Calculated properties

the transition state of the gas-phase protolysis ZrCl4 + CH3CH2OH → Zr(CH3CH2O)Cl3 + HCl, singlet path by ωB97X-D3(BJ) => r(H–Cl) for the bond being formed 1.42 angstrom, forming-bond H-Cl Mayer BO 0.69
amorphous Na$_2$Si$_2$O$_5$ with one added Co atom, charge -1, mean over cells' lowest sites by DFT (r2SCAN) (remark: a learned potential made the glass) => q$_{Bader}$(Co) 0.28 e, net spin moment 2 μ_B
aqueous cleavage of the Ti-N bond of Ti(NH$_2$)$_3$-NHTi(NH$_2$)$_3$ (a cluster model of a nitrogen-rich nitride of Ti) by H$_3$PO$_4$, 3 further explicit waters, etchant at 1 mol/L, a path on which the metal first binds the new group by LC-ωPBE-D3(BJ)/SMD//B3LYP-D4 (remark: this method missed its lab check; includes the metal's uptake of water; the metal may hold too few waters; forms with a further bridge, which can be much lower, were left out) => relative Gibbs energy of the pre-reactive complex (25 °C, separated reactants as zero) -499.8 kJ mol⁻¹, activation free energy from the separated reactants to the first transition state (Ti–O bond formation) at 25 °C -492.5 kJ mol⁻¹, Gibbs free energy of the intermediate (bond intact, new non-water ligand on the metal) relative to the separated reactants at 25 °C -558.0 kJ mol⁻¹, second-transition-state Gibbs free energy relative to the reactant asymptote, Ti-O forms and Ti-N breaks, 25 °C -499.9 kJ mol⁻¹
amorphous phase of In-Ga-Zn-O with 1:3:6 cation stoichiometry, O atom (bonded to 4 Zn; 3.57 Å from the defect) at an O vacancy holding two H (charge 0; as two H on metals; the missing O was bonded to 3 In and 1 Zn; nearest metals Zn at 2.3 Å, In at 2.3 Å, In at 2.4 Å, In at 2.5 Å and In at 3.0 Å) by LAK on r²SCAN geometries (remark: such values missed their lab check; a learned potential made the glass; the sign means little, as η is near 1) => nuclear quadrupole coupling constant C_Q of ¹⁷O -2.05 MHz
monoclinic hafnia [P2$_1$/c, No. 14], La$_{\mathrm{Hf}}$-S$_{\mathrm{O}}$, charge 0, spin 1/2, on the O site with 3 Hf at a mean 2.08 Å, about C1 symmetry, nucleus: La with 6 O at 2.24 to 2.45 Å and 1 S at 2.94 Å, part of the defect, 2.94 Å from the atom with the most spin by r²SCAN on HSE06 geometries (remark: this charge is never the stable one; the isotropic part lacks core polarization) => ¹³⁹La isotropic hyperfine coupling constant 55.5 MHz, anisotropic HF constant b of ¹³⁹La (defined by A∥ = a + 2b) 16.8 MHz
non-crystalline In-Ga oxide of metal composition In:Ga = 1:1, O atom (bonded to 2 In and 1 Ga; 3.55 Å from the defect) at an O vacancy (charge 0; the missing O was bonded to 3 In and 1 Ga; nearest metals In at 1.7 Å, In at 2.0 Å, In at 2.4 Å, Ga at 2.4 Å and Ga at 3.4 Å) by HSE06 on r²SCAN geometries (remark: such values missed their lab check; a learned potential made the glass) => nuclear quadrupole coupling constant C_Q of ¹⁷O 6.23 MHz
IGZO, O PKA, layered, Ga/Zn-ordered structure, axes b < a < c, bonded to 3 In and 1 Zn, 182-atom cell at 0 K, kicked about 3° off [100], 60° from pointing at a bonded neighbour, on a line that passes 0.9 Å from the In atom 3.9 Å ahead, one trajectory after a recoil of 14.3 eV by r²SCAN molecular dynamics (remark: may depend on the k-points and the cell's size) => PE at 28.7 fs, referenced to the perfect lattice 9.87 eV, PE at 42.06 fs, referenced to the perfect lattice 10.11 eV, PE at 61.83 fs, referenced to the perfect lattice 10.20 eV, PE at 95.12 fs, referenced to the perfect lattice 10.48 eV, PE at 140.12 fs, referenced to the perfect lattice 10.00 eV, PE at 207.62 fs, referenced to the perfect lattice 9.85 eV
α-quartz silica [P3$_2$21, No. 154], Ga$_{\mathrm{Si}}$-S$_{\mathrm{O}}$, charge +2, spin 1/2, about C1 symmetry, nucleus: O with 2 Si at 1.59 to 1.63 Å, 3.85 Å from the atom with the most spin by r²SCAN on HSE06 geometries (remark: in a test radical the isotropic part was over 25% off the all-electron value) => isotropic part of the ¹⁷O hyperfine tensor -3.79 MHz, anisotropic part b of the ¹⁷O hyperfine interaction (A∥ = a$_{iso}$ + 2b) -0.80 MHz
cadmium telluride [F$\bar{4}$3m, No. 216], Al_Cd at the Te core of the 30° Shockley partial dislocation, Burgers vector 1/6⟨112⟩, line along ⟨110⟩, glide plane (111), lowest core structure found, one defect per 18.5 Å of line by dielectric-dependent r²SCAN hybrid on r²SCAN geometries (remark: the same calculation in r2SCAN missed its lab check in Si; includes the potential of a charged line, which depends on the cell) => defect–dislocation interaction energy at defect charge q = +1, with attraction counted as positive 0.55 eV
gallium nitride, Zn$_{\mathrm{Ga}}$-V$_{\mathrm{N}}$, in its lowest form at each charge by hybrid DFT (HSE06) (remark: not checked against measurements) => formation energy change ΔE$_{form}$ at the VBM for defect charge +2 and a -1.5% hydrostatic change in cell volume 200 meV, formation energy change ΔE$_{form}$ at the VBM for defect charge +2 and a +1.5% hydrostatic change in cell volume -204 meV, strain-induced shift in formation energy under -2% in-plane biaxial strain on (001), q = +2, E$_F$ = E$_{VBM}$ 498 meV, strain-induced shift in formation energy under +2% in-plane biaxial strain on (001), q = +2, E$_F$ = E$_{VBM}$ -314 meV, E$_{form}$(ε = -1%) − E$_{form}$(ε = 0), uniaxial σ ∥ [100], q = +2, E$_F$ = E$_V$, lowest-energy orientation 157 meV, E$_{form}$(ε = +1%) − E$_{form}$(ε = 0), uniaxial σ ∥ [100], q = +2, E$_F$ = E$_V$, lowest-energy orientation -38 meV
interstitial O atom in the vicinity of the a-Al$_2$O$_3$/a-InGaZn$_4$O$_7$ interface, 0.7 Å into the amorphous Al2O3 from interface 1, bonded to 1 Al + 3 Zn at charge +1, bonded to 1 Al + 1 Ga + 1 Zn at charge -2 by DFT (r2SCAN) (remark: one site in one model; the defect moves or rebonds away from this site; not converged with the cell's size; its depth differs with its charge; the same calculation in HSE06 missed its lab check) => effective correlation energy U for defect charge q = 0 -0.04 eV
h-boron nitride, Al$_{\mathrm{B}}$-Al$_{\mathrm{B}}$, at the measured lattice, charge +1, spin 1/2, about C2 symmetry, nucleus: Al with 4 N at 1.75 to 2.02 Å, part of the defect, 1.8 Å from the atom with the most spin, mean of 2 alike by hybrid DFT (HSE06) => ²⁷Al nuclear quadrupole coupling constant (NQCC) -12.7 MHz, electric field gradient asymmetry parameter 0.50, Voronoi spin population of the atom 0.001 electrons, s-projected spin magnetization within the atom's PAW sphere -0.004 electrons, p-orbital spin population in the atom's PAW sphere -0.002 electrons, integrated d spin density inside the atomic PAW sphere 0.009 electrons
AlH(CH$_3$) on Al-terminated RuAl(100) pre-covered with 3.1 Cp nm⁻², 1.61 nm² cell by RPBE//rev-vdW-DF2 (remark: the same calculation in rev-vdW-DF2 missed its lab check on clean surfaces) => energy of formation from Al(s) and CH$_4$(g) 0.93 eV
WF$_6$(ads) → WF$_5$(ads) + F(ads) on WSi$_2$(112) (tetragonal, Si termination, H precoverage 7.2 nm⁻²), 1.24 nm² cell by optB88-vdW//rev-vdW-DF2 (remark: the same calculation in rev-vdW-DF2 missed its lab check on clean surfaces' barriers; the layer rearranges into a higher form than its reference, and a lower one may exist; any barrier to entering the layer is left out; only an estimate, as no saddle converged) => apparent activation barrier, referenced to the gas-phase reactant -0.32 eV
bare (110)-oriented In$_{0.5}$Ga$_{0.5}$As substrate, etch step ClF3(g) → ClF (near the surface, with no covalent bond to it) + F (on 1 As) + F (on 1 In) (ClF3 breaking its Cl-F bond), 1.46 nm² cell by r²SCAN+rVV10 (remark: a lower product lies off this path; the alloy is an ordered stand-in; charges from the smooth valence density) => Bader charge summed over all atoms from the incoming gas in the adsorbed-product configuration -1.47 e
V_OH defect (one H inside an O vacancy) in a-In-Si-Zn-O with In:Si:Zn = 3:1:2, 12 sampled sites that can trap electrons, Fermi level at the conduction band minimum by hybrid DFT (HSE06) (remark: a learned potential made the glass; not checked against measurements) => fraction of sites with stable charge state +1 100 %